First-principles data

GeI4KRb (Cmcm) / PBEsol+D3 (remark: doubtful: it includes the strain energy of another functional's geometry) / mixing energy relative to Rb2GeI4 and K2GeI4 in the I4/mmm structure 1.312 meV atom⁻¹